actinium gallium oxide AcGaO3 (No. 221)
functional: r2SCANh
energy of formation: -3.0 eV/atom

MgAlSiN3 (No. 9)
functional: DFT (PBE)
energy of formation: -1.2 eV/atom